crystal, system, functional, remark, EB(Zn 2p3/2) − EB(substrate Zn 2p3/2) [eV]
bare zinc-blende ZnS(110), "surface Zn atom (bonded to 3 S, and to O of the adsorbate; 0.3 Å below the adsorbate-free surface's top heavy atom) beside intact adsorbed MeOH, adsorbed at a surface density of 0.82 × 10¹⁴ per cm²", PBEsol ΔSCF on r2SCAN+rVV10 geometries, "its lab check passed, but had no case like this", -0.15